At the r2SCAN level, ordered Hf0.5Zr0.5N in P63/mmc shows a bare intraband plasma frequency ħω_p of 1.69 eV, a lowest principal unscreened plasma frequency of 1.31 eV, a lowest plasmon frequency of 3.18 eV, an interband absorption onset energy of 0.40 eV, a width of the transparency window above the plasmon of 0.00 eV and a plasmonic quality factor −ε_1/ε_2 at 633 nm of 0.02.

At the r2SCAN+rVV10 level, La4Ni3Bi8 in P-4m2 shows a bare intraband plasma frequency ħω_p of 3.59 eV, a lowest principal unscreened plasma frequency of 1.10 eV, a lowest plasmon frequency of 13.45 eV, an opaque-surface solar absorptance α_sol of 43 %, a visible light transmission (VLT) through a 10 nm film of 39 % and an energy width ΔE of the hyperbolic window of 0.00 eV.